formula & symmetry & system & functional & remark & result \\
\hline
tetragonal Cu3Zn & I4/mmm, no. 139 & Li atom occupying a Zn lattice site (Li_Zn), site fraction 1/9 & HSEsol & - & DOS within ~0.4 eV of E_F 0.223 states/eV per atom \\
trigonal In5AlN3As3 & P31m, no. 157 & - & DFT-HSE06 & doubtful: it includes the strain energy of another functional's geometry & enthalpy of formation 0.0 eV per atom \\
trigonal Hf5Si4 & P-31m, no. 162 & - & DFT-HSE06 & - & DOS within ~0.4 eV of E_F 0.344 states/eV per atom \\
AgBrCl & - & two-dimensional crystal & BEEF-vdW & doubtful & workfunction 6.6 eV \\
orthorhombic calcium difluoride (CaF2) & Pnma, no. 62 & Ti atom occupying a Ca lattice site (Ti_Ca), site fraction 1/8 & DFT-HSE06 & doubtful: it includes the strain energy of another functional's geometry & energy of substitution 2.8 eV \\
triclinic VS2N3Br2 & P-1, no. 2 & neutral S vacancy (Vac_S) (site 1 of 2), 32-atom supercell & r2SCAN+D3(BJ) & - & average outward breathing displacement of the defect's nearest neighbours -1.014 angstrom; maximum change in position of a host atom 1.601 angstrom \\
GaF3 & Cmcm & neutral F vacancy (site 2 of 4), 24-atom cell, Ga-rich & DFT-PBEsol & - & defect formation enthalpy ΔH_f 1.9 eV \\
Fe4CoPt2Ni & P4mm & (110) surface, 3.8 Å film & DFT-PBEsol & - & net magnetic moment μ 1.9 μ_B/atom \\
hexagonal Ag5Al(10-10) slab & P-62m, no. 189 & slab thickness = 4.3 Å & DFT-r2SCAN & - & surface energy γ 1.1 J/m^2 \\
monoclinic InGaP2(010) slab & Cm, no. 8 & slab thickness = 8.0 Å & DFT-HSE06 & - & IP 5.7 eV \\
triclinic SrMg2Bi2 & P-1, no. 2 & Y atom occupying a Sr lattice site (Y_Sr), site fraction 1/5 & PET-MAD-S 1.6 (machine-learned potential) & - & energy of substitution 1.4 eV \\
AuAl8 & I4/mmm & (110) surface, 12.0 Å film & WC & doubtful & DOS within ~0.2 eV of E_F 0.374 states/eV per atom \\
rhombohedral KTe3O6F & R-3, no. 148 & Ba atom occupying a K lattice site (Ba_K), site fraction 1/4 & DFT-r2SCAN & - & theoretical largest energy gap near the Fermi level 3.494 eV; theoretical energy of the lowest unoccupied state relative to the highest occupied state 0.000 eV \\
hexagonal Mg6AuBi2 & P-62m, no. 189 & neutral Mg antisite on the Bi site (Mg_Bi), 27-atom cell, μ_i = μ_i(pure element) & mBEEF & doubtful: it includes the strain energy of another functional's geometry & defect formation enthalpy ΔH_f 1.4 eV \\
orthorhombic CaAg4P2 & Cmmm, no. 65 & - & DFT-r2SCAN & - & unit-cell edge length a 4.127 angstrom; unit-cell parameter b 15.11 angstrom; c 4.128 angstrom \\
trigonal Ba3SrNb2O9 & P-3m1, no. 164 & As atom occupying an O lattice site (As_O) (6-fold site), site fraction 1/18 & DFT-HSE06 & doubtful & theoretical largest energy gap near the Fermi level 0.623 eV; total spin moment per cell 0.500 Bohr magnetons; largest single-site spin moment (m_max) 0.194 Bohr magnetons \\
monoclinic Ca6Al2O & C2/m, no. 12 & - & DFT-r2SCAN & - & DOS within ~0.4 eV of E_F 0.677 states/eV per atom \\
monoclinic SnSi2N4 & Cc, no. 9 & neutral Sn vacancy (V_Sn), 28-atom supercell & DFT-HSE06 & doubtful & theoretical largest energy gap near the Fermi level 1.661 eV \\
AlB2-type titanium diboride(10-11) slab & P6/mmm, no. 191 & slab thickness = 8.1 Å & DFT-HSE06 & - & DOS within ~0.2 eV of E_F 0.140 states/eV per atom \\
monoclinic PtAuBi6 & C2/m, no. 12 & - & DFT-r2SCAN & - & DOS within ~0.4 eV of E_F 0.473 states/eV per atom \\
Sr3V2O8 & R-3m & Hf substituting for V, 1 in 4 & DFT-r2SCAN & doubtful & energy of substitution 2.3 eV \\
HfPtSi2 & Pmn21 & (010) surface, 5.7 Å film & r2SCAN+rVV10 & doubtful & DOS within ~0.2 eV of E_F 0.353 states/eV per atom \\
tetragonal ScGeNbO6 & P4_2nm, no. 102 & neutral Ge vacancy (V_Ge), 36-atom supercell & DFT-r2SCAN & - & largest single-site spin moment (m_max) 0.775 Bohr magnetons \\
Ta4Nb5W & Amm2 & - & r2SCAN+SOC & - & theoretical band-gap energy 0.0 eV \\
LaPd5P & P4/mmm & Ca substituting for La, 1 in 4 & vdW-DF2 & - & energy of substitution 0.2 eV \\
tetragonal Ta2WMn(110) slab & P4/mmm, no. 123 & slab thickness = 4.4 Å & DFT-r2SCAN & doubtful & surface energy γ 2.7 J/m^2 \\
Ag3Al7 & - & film, in (110) orientation,, ≈12-Å-thick layer, film plane {551} in the underlying cubic frame & DFT-r2SCAN & - & DOS within ~0.2 eV of E_F 0.361 states/eV per atom \\
AgSn5 & Fmmm & neutral Ag vacancy, 24-atom cell, Ag-rich & PET-OMAD-S (machine-learned potential) & - & defect formation enthalpy ΔH_f 0.3 eV \\
HfZr5N6 & P-6m2 & neutral Hf vacancy, 48-atom cell, from the pure elements & DFT-HSE06 & doubtful: it includes the strain energy of another functional's geometry & defect formation enthalpy ΔH_f 4.3 eV \\
Ru2O5 & C2/c & S substituting for O (site 2 of 3), 1 in 20 & DFT-r2SCAN & - & unit-cell edge length a 12.12 angstrom; unit-cell parameter b 4.719 angstrom; c 5.368 angstrom; ⟨d_NN⟩ (dopant site, 2-fold coordination) 1.897 angstrom; change in average atomic volume 2.741 % \\
tetragonal Ba3LaTi4O12 & P4/mmm, no. 123 & neutral Ba vacancy (V_Ba) (site 1 of 3), 40-atom cell, μ_i = μ_i(pure element) & DFT-PBEsol & - & defect formation enthalpy ΔH_f 4.0 eV \\
U3WN8 & Pm-3m & - & WC & - & theoretical band-gap energy 0.5 eV \\